DFT results

| Crystal | Space group | Case | Functional | ΔQ (+1/0) [amu^½ Å] | Largest single-atom relaxation between charge states +1 and 0 [Å] |
|---|---|---|---|---|---|
| monoclinic HfO2 | P21/c | La on Hf's site next to a vacancy of O, on the O site with 3 Hf neighbours at a mean 2.08 Å, net spin 0 μB at charge +1 and 1 μB at charge 0 | DD-r2SCAN | 3.39 | 0.33 |